Calculated properties

crystal	system	theory	remark	result
indium zinc oxide (amorphous, 2 In per 1 Zn)	O atom (bonded to 2 In and 1 Zn at 1.98 to 2.27 Å), melt-quench model no. 3, without defects	r2SCAN with semicore states	such values missed their lab check; a learned potential made the glass	¹⁷O quadrupole coupling C_Q (eQV_zz/h) 1.90 MHz
amorphous In-Ga-Zn-O (In:Ga:Zn = 1:2:1)	O atom (bonded to 2 Ga and 1 Zn; 3.03 Å from the defect) at an O vacancy (charge +2; the missing O was bonded to 2 Ga and 1 Zn; nearest metals Ga at 1.9 Å, Zn at 2.3 Å, Ga at 2.6 Å, Zn at 3.2 Å and Zn at 3.2 Å)	HSE06 on r2SCAN geometries	such values missed their lab check; a learned potential made the glass	¹⁷O quadrupole coupling C_Q (eQV_zz/h) 6.28 MHz
amorphous In-Ga-Zn-O (In:Ga:Zn = 1:3:2)	O atom (bonded to 2 Ga and 1 Zn at 1.83 to 1.93 Å), melt-quench model no. 8, without defects	LAK on r2SCAN geometries	such values missed their lab check; a learned potential made the glass; the sign means little, as η is near 1	¹⁷O quadrupole coupling C_Q (eQV_zz/h) -4.31 MHz
gallium zinc oxide (amorphous, 1 Ga per 5 Zn)	O atom (neighbours Ga at 1.97 Å (which has 4 O), Zn at 1.98 Å (3 O), Zn at 1.99 Å (4 O), Zn at 2.09 Å (3 O); 2.62 Å from the defect) at an O vacancy holding one H (charge +1; as H on metal; the missing O was bonded to 1 Ga and 3 Zn; nearest metals Ga at 1.8 Å, Zn at 2.0 Å, Zn at 2.5 Å, Zn at 2.7 Å and Ga at 3.2 Å)	HSE06 on r2SCAN geometries	such values missed their lab check; a learned potential made the glass	¹⁷O quadrupole coupling C_Q (eQV_zz/h) 3.51 MHz; EFG tensor asymmetry 0.49
indium gallium oxide (amorphous, 1 In per 2 Ga)	O atom (bonded to 3 Ga at 1.83 to 1.94 Å), melt-quench model no. 6, without defects	r2SCAN with semicore states	such values missed their lab check; a learned potential made the glass	¹⁷O quadrupole coupling C_Q (eQV_zz/h) 6.43 MHz
amorphous In-Ga-Zn-O (In:Ga:Zn = 3:1:2)	O atom (bonded to 1 In, 1 Ga and 1 Zn; 2.63 Å from the defect) at two interstitial H from a split H2 (charge 0; as one H on metal and a hydroxyl; the metals nearest to either H are Zn at 1.6 Å, Zn at 1.9 Å, Ga at 2.3 Å, Zn at 2.5 Å and In at 2.7 Å)	r2SCAN	such values missed their lab check; a learned potential made the glass; includes a lasting rearrangement of the glass	¹⁷O quadrupole coupling C_Q (eQV_zz/h) 4.62 MHz; EFG tensor asymmetry 0.29
In₂O₃ in the amorphous phase	O atom (bonded to 4 In at 2.10 to 2.32 Å), melt-quench model no. 5, without defects	LAK on r2SCAN geometries	such values missed their lab check; a learned potential made the glass	¹⁷O quadrupole coupling C_Q (eQV_zz/h) 2.48 MHz
amorphous Ga-Zn oxide (Ga:Zn = 5:1)	O atom (bonded to 2 Ga and 1 Zn; 3.47 Å from the defect) at an O vacancy (charge 0; the missing O was bonded to 3 Ga; nearest metals Ga at 1.6 Å, Ga at 1.7 Å, Ga at 2.3 Å, Ga at 3.2 Å and Ga at 3.3 Å)	HSE06 on r2SCAN geometries	such values missed their lab check; a learned potential made the glass; includes a lasting rearrangement of the glass; the sign means little, as η is near 1	¹⁷O quadrupole coupling C_Q (eQV_zz/h) -4.40 MHz